DFT results

monoclinic ZrO2 (space group P21/c, No. 14), under biaxial strain of +1% in the (001) plane / DFT (PBEsol) / conduction-band effective mass: 1.45 m0
NaCuS (space group P4/nmm, No. 129), in the NaCuSe lattice / DFT (PBEsol) / calculated bandgap: 0.00 eV
LaYO3 (space group R-3c, No. 167), P = 3 GPa / SevenNet-0 (machine-learned potential) / atomic volume: 15.4 A^3/atom
RuCo2PdSi8 (space group P4/mmm), at 4 GPa / DFT (PBE) / volumetric strain: -2.433 %